Simulation summary

Pb2MnSe2Te in P3m1, #156 was studied in GGA-PBEsol, where its formation energy equals -0.3 eV/atom.
Within MACE-MPA-0 (machine-learned potential), Pd2NiPtGe4 in Pm, #6 (m/n superlattice, m = 1, n = 1) is found to have a shear modulus (Hill average) of 44.23 GPa, a Young's modulus (Hill average) of 118.5 GPa, a highest zone-centre vibration of the computed cell of 231.8 cm⁻¹, a Poisson's ratio (Hill average) of 0.340, a longitudinal speed of sound in a polycrystal of 4.300 km/s and a transverse speed of sound in a polycrystal of 2.118 km/s.
Within r²SCAN, Re6GaIr in P4/nmm (2 + 2 superlattice) is found to have a density of 19.51 g/cm³, a mean distance to the nearest neighbour of 2.667 Å, a lattice constant a of 3.897 Å, a lattice constant c of 15.45 Å, a mean distance from Ir to its 12 nearest neighbours of 2.737 Å and a mean distance from Ga to its 12 nearest neighbours of 2.763 Å.
Li2Al3Ag3 in Pmmn, #59 (m/n superlattice, m = 2, n = 2) was studied in r²SCAN, where its density equals 5.479 g/cm³, its mean distance to the nearest neighbour equals 2.725 Å, its lattice constant a equals 4.022 Å, its lattice constant b equals 7.874 Å, its lattice constant c equals 8.009 Å and its mean distance from Ag to its 12 nearest neighbours equals 2.839 Å.